[PBE] HfZrPb₂O₆ [P4mm, No. 99]: density = 8.791 g/cm^3, avg. NN distance r_NN = 2.148 Å, length of lattice vector a = 5.878 Å, lattice parameter c = 4.264 Å, smallest separation between any lead atom and another atom = 2.589 Å
[PBEsol] Nb6CN2 [P312]: density = 8.276 g/cm^3, avg. NN distance r_NN = 2.152 Å, length of lattice vector a = 5.301 Å, lattice parameter c = 4.925 Å, ⟨d⟩ from the Nb site to its 3 NNs = 2.156 Å
[PBEsol] HfCrCN [R3m, No. 160] (remark: not the ground state): density = 10.42 g/cm^3, avg. NN distance r_NN = 2.128 Å, length of lattice vector a = 3.119 Å, lattice parameter c = 14.56 Å, ⟨d⟩ from the Cr site to its 6 NNs = 2.123 Å
[PBE] W₂Nb [I4/mmm, No. 139]: density = 15.26 g/cm^3, avg. NN distance r_NN = 2.771 Å, length of lattice vector a = 3.217 Å, lattice parameter c = 9.689 Å, ⟨d⟩ from the Nb site to its 14 NNs = 2.980 Å
[PBE] CdMg₃N [Pm-3m, No. 221]: density = 3.971 g/cm^3, avg. NN distance r_NN = 2.365 Å, length of lattice vector a = 4.368 Å, ⟨d⟩ from the Mg site to its 2 NNs = 2.184 Å
[PBE] L12 scandium trialuminide, biaxial ε_∥ = -0.75%, (001) plane: density = 3.055 g/cm^3, avg. NN distance r_NN = 2.882 Å, minimum distance from Sc to its nearest neighbors = 2.882 Å, distance from scandium to the furthest atom in its first coordination sphere = 2.898 Å, strain along the (001) plane normal = 0.356 %; vs expt.: unstrained ScAl3 (Pm-3m): density 3.032 g/cm³ (X-ray density)
[PBE] Sc2InGaSe6 [R3]: density = 5.046 g/cm^3, avg. NN distance r_NN = 2.660 Å, length of lattice vector a = 6.816 Å, lattice parameter c = 18.36 Å, ⟨d⟩ from the Se site to its 4 NNs = 2.723 Å
[r2SCAN] LaMgGe [I41md]: density = 5.037 g/cm^3, avg. NN distance r_NN = 2.860 Å, length of lattice vector a = 4.465 Å, lattice parameter c = 15.60 Å, ⟨d⟩ from the Mg site to its 3 NNs = 2.589 Å